Simulation summary

At the rev-vdW-DF2 level, CH2OH adsorbed on Ru(10-15) precovered with 2.4 Me-amd per nm² (1.69 nm² cell, Me-amd: N,N'-dimethylacetamidinate) shows a shortest bond from adsorbate C to surface Ru of 2.14 Å, a shortest bond from adsorbate O to surface Ru of 2.25 Å, a C-H bond length within the adsorbate of 1.10 Å, a C-O bond length within the adsorbate of 1.47 Å and a O-H bond length within the adsorbate of 0.99 Å.